tetragonal V₂WRh (space group P4/mmm, No. 123) by PET-OMat-S (machine-learned potential) => lowest q = 0 optical phonon frequency ν_opt (minus sign if imaginary) 120.5 cm-1
tetragonal Y₂SiMoO₈ (space group I-4, No. 82), ε_biax = -1.2% in the (001) plane by DFT (r2SCAN) => unit cell dimension a 4.972 angstrom, c lattice constant 11.11 angstrom, theoretical density 5.198 g cm⁻³, mean nearest-neighbor separation 1.812 angstrom, min. Mo–1NN distance 1.773 angstrom, distance from Mo to its farthest first-shell neighbor 1.773 angstrom
tetragonal MgLaY (space group I4mm, No. 107) by DFT (PBEsol) => lowest q = 0 optical phonon frequency ν_opt (minus sign if imaginary) 60.92 cm-1
tetragonal CaMgAu₂ (space group P4/mmm, No. 123) by DFT (r2SCAN) => lowest q = 0 optical phonon frequency ν_opt (minus sign if imaginary) 59.21 cm-1